HISS predicts that C6H6S6 in P21/c (under 6 GPa) has a CBM effective mass of 1.30 m_0.

DFT (PBEsol) gives Ti2AuNiCu2In2 in P-4m2 (remark: without LO-TO splitting) a highest phonon wavenumber at q = 0 (without LO–TO splitting) of 253 1/cm.

LDA+SOC predicts that USbBi in P4/nmm (+3.6% biaxial strain in the (001) plane, other dimensions held) has a magnetic moment per atom of 0.00 Bohr magnetons per atom.

rev-vdW-DF2 predicts that Ga4TeSe3 in P63mc (uniaxial strain ε = +0.5% along [1-100]) has an average lateral strain of -0.119 %.

DFT (PBEsol) gives LaCrC2 (lanthanum chromium carbide) in Amm2 (under 8 GPa) an average Fermi velocity of 2.017 10⁵ m/s, a spin polarization near the Fermi level of -4.06 %, a largest single-site spin moment (m_max) of 1.291 Bohr magnetons, a magnetocrystalline anisotropy K per atom (K > 0 for an easy axis) of -0.026 meV atom⁻¹, a MAE density (easy axis if positive) of -0.305 MJ/m³ and an orbital magnetic moment μL of the most magnetic species of -0.008 Bohr magnetons.

r2SCAN meta-GGA predicts that intermetallic Pt8AgAu in P2/m has an enthalpy of formation of 0.00 eV atom⁻¹.

TPSS gives NaCaPbNbO6 in F-43m (at the lattice parameters of NaSrPbNbO6) (remark: doubtful) an orientationally averaged effective hole mass (harmonic average) of 1.512 m_0.

HSE06 hybrid DFT predicts that BeO in P42/mnm (+3% biaxial strain in the (100) plane) has an optical absorption threshold at 10 per micron of 9.462 eV, a power reflection coefficient at 589 nm of 5.741 %, a 589 nm refractive index of 1.630, an extinction coefficient κ (λ = 589 nm) of 0.000, a 193 nm refractive index of 1.732 and an extinction coefficient κ (λ = 193 nm) of 0.000. Experimentally, unstrained BeO (hexagonal, P63mc) has a refractive index of 1.719 (293 K).

r2SCAN meta-GGA gives HfVNi4 in Pmmn a volume per atom of 12.6 Å3/atom.

PET-OMat-S (machine-learned potential) predicts that LiMgSc8Cu2Zn4 in P2/m has a softest optical mode frequency at q = 0 (negative if unstable) of 54.16 1/cm.

DFT (PBEsol) predicts that intermetallic TiWRu3Co3 in P-4m2 (-1% biaxial strain parallel to (100)) has a near-Fermi-level density of states (DOS, window half-width ≈ 0.2 eV) of 1.009 states/eV per atom, a strain energy of 2.789 meV atom⁻¹ and an average in-plane stress (tensile positive) of -3.652 GPa.

PBEsol+DMFT gives VCrPt6 in P4/mmm (+1.5% biaxial strain in the (001) plane) a maximum PM-phase persistent d-shell moment of 3.964 Bohr magnetons and a maximum equal-time d-shell moment of 4.112 Bohr magnetons.

DFT-LDA predicts that intermetallic BaAgCuBi2 in P4/nmm has a volume per atom of 25.8 Å3/atom.

rSCAN predicts that BaAsO3 in Fm-3m has a theoretical direct gap Eg,dir of 2.015 eV.

rVV10 gives C10F22 in P-1 (remark: doubtful) a volume per atom of 11.1 Å3/atom.

DFT (PBEsol) predicts that Mn4FePtNi4 in P4mm (+1.6% biaxial strain in the (001) plane) has a near-Fermi-level density of states (DOS, window half-width ≈ 0.2 eV) of 0.824 states/eV per atom, a spin polarization near the Fermi level of -10.44 %, a largest single-site spin moment (m_max) of 3.454 Bohr magnetons, a strain energy of 2.003 meV atom⁻¹ and an average in-plane stress (tensile positive) of 2.324 GPa.

PBEsol+SOC gives intermetallic MnCo2Pb in Fm-3m (+1.5% strain along the [001] axis, no transverse cell relaxation) a near-Fermi-level density of states (DOS, window half-width ≈ 0.2 eV) of 0.380 states/eV per atom, a largest single-site spin moment (m_max) of 3.247 Bohr magnetons and a maximum absolute local orbital moment of 0.043 Bohr magnetons.

rMS-RPBEl predicts that intermetallic CrAl in Fd-3m has a magnetic moment per atom of 0.00 Bohr magnetons per atom.

TM gives intermetallic TaIrCuAl5 in P3m1 a near-Fermi-level density of states (DOS, window half-width ≈ 0.2 eV) of 0.435 states/eV per atom.

DFT (PBEsol) gives In2ZrTiF10 (indium zirconium titanium fluoride) in C2/m (remark: doubtful) an orientationally averaged effective hole mass (harmonic average) of 0.966 m_0.

PBEsol+D3(BJ) gives intermetallic ZnGa5 in Cmmm a near-Fermi-level density of states (DOS, window half-width ≈ 0.2 eV) of 0.346 states/eV per atom.

r2SCAN+rVV10 predicts that K2MgCoH6 in P-3m1 (at 5 GPa) has a volume per atom of 11.6 Å3/atom.

mBEEF gives Sr2Zn3Ga4Pb in P-4m2 (remark: doubtful: it includes the strain energy of another functional's geometry) an enthalpy of formation of -0.36 eV atom⁻¹.

mBEEF gives Mg2GeSe4 in Fd-3m a volume per atom of 23.1 Å3/atom.